- K2SrZnBi2 (Pmc2_1, No. 26): r²SCAN+rVV10 interband contribution to ε2 at 0.5 eV 2.8, interband contribution to ε2 at 0.75 eV 3.0, interband contribution to ε2 at 1 eV 3.3, interband contribution to ε2 at 1.25 eV 3.7, interband contribution to ε2 at 1.5 eV 4.4, interband contribution to ε2 at 2 eV 13
- Pd5Cu2Ag5 (C2/m, No. 12): r2SCAN interband contribution to ε2 at 0.5 eV 22, interband contribution to ε2 at 0.75 eV 17, interband contribution to ε2 at 1 eV 23, interband contribution to ε2 at 1.25 eV 24, interband contribution to ε2 at 1.5 eV 20, interband contribution to ε2 at 2 eV 15
- LaAuGa (Pnma): r2SCAN interband contribution to ε2 at 0.5 eV 30, interband contribution to ε2 at 0.75 eV 36, interband contribution to ε2 at 1 eV 34, interband contribution to ε2 at 1.25 eV 29, interband contribution to ε2 at 1.5 eV 21, interband contribution to ε2 at 2 eV 18
- Ba2Au7Ga (P-4m2): r2SCAN interband contribution to ε2 at 0.5 eV 56, interband contribution to ε2 at 0.75 eV 24, interband contribution to ε2 at 1 eV 34, interband contribution to ε2 at 1.25 eV 27, interband contribution to ε2 at 1.5 eV 23, interband contribution to ε2 at 2 eV 17